Simulation summary

crystal, space group, theory, result
Cd2ClF3, No. 63, r2SCAN, minimum Cd–F interatomic distance 2.20 Å; minimum Cd–Cl interatomic distance 2.52 Å
Al3CrSc3Ge2, No. 189, r2SCAN, minimum Al–Ge interatomic distance 2.60 Å; minimum Cr–Al interatomic distance 2.60 Å; minimum Sc–Cr interatomic distance 2.79 Å
Cu3Ta3N, No. 227, r2SCAN, minimum Ta–N interatomic distance 2.12 Å; shortest Cu–Cu distance 2.46 Å
PtCo2, No. 62, r2SCAN, shortest Co–Co distance 2.49 Å; minimum Co–Pt interatomic distance 2.53 Å
SnCoCdO4, No. 74, r2SCAN+U, minimum Sn–O interatomic distance 2.04 Å; minimum Co–O interatomic distance 2.10 Å; minimum Cd–O interatomic distance 2.16 Å
Pt4MgCa2Si3, No. 115, r2SCAN, minimum Pt–Si interatomic distance 2.36 Å; minimum Mg–Pt interatomic distance 2.55 Å; minimum Ca–Pt interatomic distance 3.17 Å
Ga4Cu3PtSr2, No. 115, r2SCAN, minimum Cu–Ga interatomic distance 2.51 Å; minimum Pt–Ga interatomic distance 2.51 Å; minimum Sr–Cu interatomic distance 3.26 Å
Ga3Cu2Hf, No. 65, r2SCAN, shortest Cu–Cu distance 2.50 Å; minimum Cu–Ga interatomic distance 2.60 Å; minimum Hf–Ga interatomic distance 2.75 Å
FeTeSe, No. 31, r2SCAN, minimum Fe–Se interatomic distance 2.58 Å; minimum Fe–Te interatomic distance 2.65 Å
YbAgSe2, P212121, r2SCAN+rVV10, minimum Ag–Se interatomic distance 2.66 Å; minimum Yb–Se interatomic distance 2.84 Å
Pd2NbTi, No. 47, r2SCAN, shortest Pd–Pd distance 2.76 Å; minimum Ti–Nb interatomic distance 2.80 Å
RbCuS2O8, No. 2, r2SCAN, minimum S–O interatomic distance 1.45 Å; minimum Cu–O interatomic distance 1.84 Å; minimum Rb–O interatomic distance 2.92 Å
ZrRaSi3O9, No. 188, r2SCAN, minimum Si–O interatomic distance 1.61 Å; minimum Zr–O interatomic distance 2.09 Å; minimum Ra–O interatomic distance 2.85 Å
ZnPdSr2N, No. 11, r2SCAN, minimum Zn–N interatomic distance 1.91 Å; minimum Pd–Zn interatomic distance 2.46 Å; minimum Sr–N interatomic distance 2.51 Å
UAg2Cs2S4, No. 12, r2SCAN+rVV10, minimum Ag–S interatomic distance 2.52 Å; minimum U–S interatomic distance 2.72 Å; minimum Cs–S interatomic distance 3.51 Å
IrRhFe2, No. 123, r2SCAN, minimum Fe–Ir interatomic distance 2.58 Å; minimum Fe–Rh interatomic distance 2.58 Å
Ga4Y3Ge2, No. 189, r2SCAN, minimum Ga–Ge interatomic distance 2.69 Å; shortest Ga–Ga distance 2.78 Å; minimum Y–Ga interatomic distance 2.78 Å
NiTl2Cl3F, No. 71, r2SCAN+U, minimum Ni–F interatomic distance 2.01 Å; minimum Ni–Cl interatomic distance 2.41 Å; minimum Tl–Cl interatomic distance 3.14 Å
FeTi2Ge2, No. 12, r2SCAN, minimum Fe–Ge interatomic distance 2.29 Å; minimum Ti–Ge interatomic distance 2.61 Å; minimum Ti–Fe interatomic distance 2.62 Å
HgK3Cs3Cl8, No. 166, r2SCAN+rVV10, minimum Hg–Cl interatomic distance 2.72 Å; minimum K–Cl interatomic distance 3.10 Å; minimum Cs–Cl interatomic distance 3.40 Å
In2CuNaSe4, No. 82, r2SCAN+rVV10, minimum Cu–Se interatomic distance 2.43 Å; minimum In–Se interatomic distance 2.60 Å; minimum Na–Se interatomic distance 2.75 Å
CuGdPbS3, No. 63, r2SCAN, minimum Cu–S interatomic distance 2.32 Å; minimum Gd–S interatomic distance 2.76 Å; minimum Pb–S interatomic distance 3.04 Å
C11H11BrN2O2S, No. 2, r2SCAN+rVV10, minimum C–Br interatomic distance 1.87 Å
Ho3Co4Ge13, Pm-3n, r2SCAN, minimum Co–Ge interatomic distance 2.38 Å; shortest Ge–Ge distance 2.67 Å; minimum Ho–Ge interatomic distance 3.05 Å
Al3Ir2NiZr2Sc, No. 38, r2SCAN, minimum Ni–Al interatomic distance 2.45 Å; minimum Ir–Al interatomic distance 2.71 Å; minimum Zr–Ir interatomic distance 2.75 Å; minimum Sc–Ir interatomic distance 2.78 Å
ZnPtIrHf, No. 119, r2SCAN, minimum Hf–Ir interatomic distance 2.76 Å; minimum Hf–Pt interatomic distance 2.76 Å; minimum Ir–Zn interatomic distance 2.76 Å
IrKRb2O6, No. 225, r2SCAN, minimum Ir–O interatomic distance 1.84 Å; minimum K–O interatomic distance 2.59 Å; minimum Rb–O interatomic distance 3.15 Å
Al11Fe4, No. 2, r2SCAN, minimum Fe–Al interatomic distance 2.33 Å
Ti8K3O17, No. 8, r2SCAN+U, minimum Ti–O interatomic distance 1.73 Å; minimum K–O interatomic distance 2.65 Å
In3Zn5Ba2, No. 115, r2SCAN, shortest Zn–Zn distance 2.61 Å; minimum Zn–In interatomic distance 2.75 Å; shortest In–In distance 2.90 Å; minimum Ba–Zn interatomic distance 3.51 Å
PuU3Rb4Se8, No. 166, r2SCAN+rVV10, minimum U–Se interatomic distance 2.95 Å; minimum Pu–Se interatomic distance 2.97 Å; minimum Rb–Se interatomic distance 3.42 Å
C6H4N2O7, No. 4, r2SCAN+rVV10, minimum H–O interatomic distance 0.99 Å; minimum C–H interatomic distance 1.08 Å; minimum O–N interatomic distance 1.22 Å; minimum C–O interatomic distance 1.31 Å; minimum C–N interatomic distance 1.39 Å